Crystal; Space group; Case; Method; Remark; Electron affinity [eV]
tetragonal AgZnVO4 (100); I-4, no. 82; 12.6 Å thick layer; PBEsol; -; 4.95
tetragonal RbKCdO2 (110); I4mm, no. 107; 11.3 Å thick layer; WC; -; 1.93
orthorhombic CaZn2Sb2 (110); Amm2, no. 38; 12.2 Å thick layer; r2SCAN; doubtful: the cells may differ in a second way, such as a distortion that only some of them made, so their differences needn't come from the stated change; 3.67
tetragonal RaPo3 (100); P4/mbm, no. 127; 12.3 Å thick layer; BEEF-vdW; -; 4.12